Computed values

## VWO₄ in P6̄m2
PBE+D3(BJ) results
mean density of states in a window of roughly ±0.4 eV centred on EF: 0.257 states/eV per atom
spin polarisation near the Fermi level: -31.70 %
maximum local spin moment: 0.414 μB

## hcp aluminium
DFT (LDA) results
mean density of states in a window of roughly ±0.4 eV centred on EF: 0.429 states/eV per atom
maximum zone-centre vibrational frequency of the computational cell: 309.1 cm^-1

## AlGaNAs in P3m1, neutral arsenic on the gallium site (As_Ga), 36-atom supercell
DFT (LDA) results
mean density of states in a window of roughly ±0.4 eV centred on EF: 0.098 states/eV per atom

## AlGa₃N₃As in P3m1, oxygen-on-nitrogen substitution (O_N) (site 3 of 3), 1 of 12 replaced
DFT (LDA) results
mean density of states in a window of roughly ±0.4 eV centred on EF: 0.145 states/eV per atom

## WTiHf₂Si₈ in C222
SCAN results
mean density of states in a window of roughly ±0.4 eV centred on EF: 0.294 states/eV per atom

## molybdic anhydride (MoO₃) in Pm3̄m
DFT-PBEsol results
mean density of states in a window of roughly ±0.4 eV centred on EF: 0.196 states/eV per atom
Voigt–Reuss–Hill shear modulus: 117.9 GPa
E_Hill: 301.1 GPa
stiffness matrix element C11: 579.1 GPa
stiffness matrix element C12: 48.97 GPa
stiffness matrix element C44: 63.69 GPa

## Co₆TaTi in P4/mmm, hafnium-on-tantalum substitution (Hf_Ta), 1 of 4 replaced
vdW-DF-cx results
mean density of states in a window of roughly ±0.4 eV centred on EF: 1.212 states/eV per atom

## Al₄Li₅ in C2/m, zinc-on-aluminum substitution (Zn_Al) (next to 3 Al and 11 Li), 1 of 32 replaced
DFT-r2SCAN results
mean density of states in a window of roughly ±0.4 eV centred on EF: 0.153 states/eV per atom

## PbSi2Ge3 in P3m1, P substituting for Ge (next to 1 Pb and 3 Si), under +0.75% of biaxial strain in the (0001) plane ({111} on the underlying cubic axes), 1 in 12
WC results
mean density of states in a window of roughly ±0.4 eV centred on EF: 0.237 states/eV per atom

## MoW₂N₃ in P6̄m2, neutral nitrogen vacancy (V_N) (next to 6 W), 24-atom supercell
DFT-PBE results
mean density of states in a window of roughly ±0.4 eV centred on EF: 0.492 states/eV per atom

## TiHf₅N₆ in P3̄m1, carbon-on-nitrogen substitution (C_N) (site 2 of 3), 16.7% C doping
PBE+SOC results
mean density of states in a window of roughly ±0.4 eV centred on EF: 0.302 states/eV per atom

## bcc elemental iron in Im3̄m, substitutional platinum atom (Pt_Fe), 1 of 32 replaced
DFT-r2SCAN results
mean density of states in a window of roughly ±0.4 eV centred on EF: 0.643 states/eV per atom
spin polarisation near the Fermi level: -56.17 %
total spin moment ms of the cell: 82.56 μB
maximum local spin moment: 2.826 μB

## V₂S₂SeTe in P3m1, neutral vanadium vacancy (Vac_V) (next to 6 S), 36-atom supercell
PBE+D3(BJ) results
mean density of states in a window of roughly ±0.4 eV centred on EF: 0.540 states/eV per atom
spin polarisation near the Fermi level: -16.89 %
total spin moment ms of the cell: 7.932 μB
maximum local spin moment: 0.742 μB

## Al₂CaSi₂ in P3̄m1
DFT-PBE results
mean density of states in a window of roughly ±0.4 eV centred on EF: 0.136 states/eV per atom

## Zr2CN in P4/mmm, O substituting for C, 1 in 8
DFT-r2SCAN results
mean density of states in a window of roughly ±0.4 eV centred on EF: 0.266 states/eV per atom

## PbGe in F4̄3m, neutral germanium vacancy (V_Ge), 32-atom supercell
AM05 results
mean density of states in a window of roughly ±0.4 eV centred on EF: 0.369 states/eV per atom

## CoFe₇ in Im3̄m, palladium-on-cobalt substitution (Pd_Co), 1 of 4 replaced
DFT-PBEsol results
mean density of states in a window of roughly ±0.4 eV centred on EF: 0.871 states/eV per atom
spin polarisation near the Fermi level: 13.86 %
total spin moment ms of the cell: 71.79 μB
maximum local spin moment: 2.439 μB

## α-yttrium trialuminide, neutral native aluminum interstitial (Alᵢ), 24-atom supercell
DFT-PBEsol results
mean density of states in a window of roughly ±0.4 eV centred on EF: 0.303 states/eV per atom

## Ba2FeTaO6 in P4/mmm
DFT-PBEsol results
mean density of states in a window of roughly ±0.4 eV centred on EF: 0.208 states/eV per atom
spin polarisation near the Fermi level: -43.99 %
Voigt–Reuss–Hill shear modulus: 93.54 GPa
E_Hill: 231.4 GPa
stiffness matrix element C11: 327.7 GPa
stiffness matrix element C12: 91.22 GPa

## Cu2Sb-type manganese aluminum germanide in P4/nmm
DFT (LDA) results
mean density of states in a window of roughly ±0.4 eV centred on EF: 0.570 states/eV per atom
spin polarisation near the Fermi level: -41.35 %
maximum local spin moment: 1.675 μB
experiment: ordered moment = 1.7 μB (Cu2Sb type, for Mn, M(I) site)

## MoPt2-type Pt₂W, niobium-on-tungsten substitution (Nb_W), 1 of 9 replaced
DFT-r2SCAN results
mean density of states in a window of roughly ±0.4 eV centred on EF: 0.491 states/eV per atom

## TiZrHfN₃ in Imm2
DFT-r2SCAN results
mean density of states in a window of roughly ±0.4 eV centred on EF: 0.394 states/eV per atom

## ordered W₀.₅Mo₀.₅Al₅ in P312, zinc-on-aluminum substitution (Zn_Al) (site 4 of 5), 1 of 30 replaced
DFT-PBEsol results
mean density of states in a window of roughly ±0.4 eV centred on EF: 0.216 states/eV per atom

## C15 Co₂Ta in Fd3̄m, palladium-on-cobalt substitution (Pd_Co), 1 of 16 replaced
DFT-PBE results
mean density of states in a window of roughly ±0.4 eV centred on EF: 1.427 states/eV per atom
spin polarisation near the Fermi level: -12.18 %
total spin moment ms of the cell: 4.543 μB
maximum local spin moment: 0.364 μB

## W₂RuZr₃Si₃ in Amm2
DFT (LDA) results
mean density of states in a window of roughly ±0.4 eV centred on EF: 0.598 states/eV per atom
maximum local spin moment: 0.000 μB

## SnIn in P4/mmm
DFT-PBE results
mean density of states in a window of roughly ±0.4 eV centred on EF: 0.540 states/eV per atom

## NbZrCN in P4/mmm, neutral carbon vacancy (V_C), 32-atom supercell, +3.6% in-plane biaxial strain, (001)-oriented in the ordered crystal's frame
optB88-vdW results
mean density of states in a window of roughly ±0.4 eV centred on EF: 0.379 states/eV per atom

## Sc2BC2 in I4/mmm, under -0.75% of biaxial strain in the (001) plane
DFT-PBEsol results
mean density of states in a window of roughly ±0.4 eV centred on EF: 0.357 states/eV per atom

## Ge₇C in P3̄m1
optB86b-vdW results
mean density of states in a window of roughly ±0.4 eV centred on EF: 0.127 states/eV per atom

## TaVN in P4/nmm
DFT-PBEsol results
mean density of states in a window of roughly ±0.4 eV centred on EF: 0.484 states/eV per atom

## Al₈TaNb₂Ti in Cm
DFT-PBEsol results
mean density of states in a window of roughly ±0.4 eV centred on EF: 0.438 states/eV per atom
mixing enthalpy with respect to Cm Ti₃TaAl₈ and Cm Nb₃TaAl₈: -2.044 meV atom⁻¹

## SnNbS₄ in P3̄m1, gallium-on-tin substitution (Ga_Sn), 1 of 4 replaced
DFT (LDA) results
mean density of states in a window of roughly ±0.4 eV centred on EF: 0.418 states/eV per atom